{"compound": "SnPtO", "space_group": "#29", "method": "LAK", "calculated band-gap energy [eV]": 1.13}
{"compound": "NaTbSe2", "space_group": "R-3m", "method": "TASK", "calculated band-gap energy [eV]": 0.00}
{"compound": "IrNbSi", "space_group": "#216", "method": "MS-B86bl", "calculated band-gap energy [eV]": 0.57}
{"compound": "SnAt2", "system": "two-dimensional crystal", "method": "HSE", "calculated band-gap energy [eV]": 2.14}
{"compound": "ZnRuY2B", "space_group": "#123", "method": "HSE", "calculated band-gap energy [eV]": 0.00}
{"compound": "NiGe2", "space_group": "#225", "method": "r²SCAN", "calculated band-gap energy [eV]": 0.00}
{"compound": "Ca2Pd2Al2SiGe", "space_group": "Pm", "system": "1 + 1 superlattice", "method": "DFT-LDA", "calculated band-gap energy [eV]": 0.00}
{"compound": "CaRu2Ni3", "space_group": "P6/mmm", "method": "DFT-LDA", "calculated band-gap energy [eV]": 0.00}